gaseous SnFCl2⁺, singlet, cation of: dichlorofluorotin; ωB97X-D3(BJ); d(Sn–F) 1.854 Å; distance from central Sn to ligand Cl 2.205 Å; θ_Cl-Sn-Cl 128 degrees; bond angle ∠(Cl–Sn–F) 116 degrees
gaseous SnF4(CO); PBE0-D3(BJ); d(Sn-F), centre to ligand 1.889 Å; d(Sn-C), centre to ligand 2.624 Å; partial charge on the central Sn from IAO population analysis 2.15 e; Bader charge of the central Sn atom 2.72 e